Compound & Case & Method & Remark & Result \\
\hline
H$_{2}$* → 2 H* on O-precovered Rh(211) (7.5 O/nm²) & 1.07 nm² cell & RPBE//rev-vdW-DF2 & - & E$_{a}$ from the adsorbed reactant 0.04 eV; reverse activation energy relative to the separately adsorbed products 0.33 eV; change in transition-state energy from the clean surface, with both energies relative to the gas 0.33 eV \\
reaction MoCp(CO)(NO)* → MoCp(CO)* + NO* on Mo(321) & - & rev-vdW-DF2 & this method missed its lab check & E$_{a}$ from the adsorbed reactant 0.48 eV \\